Task: estimate the DFT-r2SCAN result for CsSrBi (P4/nmm).
Answer: volume 51 Å^3/atom

Q: What does optB86b-vdW+U give for HfTi2O (Cmmm)?
A: The D(E) averaged from about 0.2 eV below to about 0.2 eV above E_F is 0.510 states/eV per atom and the Fermi velocity averaged over the Fermi surface is 3.359 10⁵ m/s.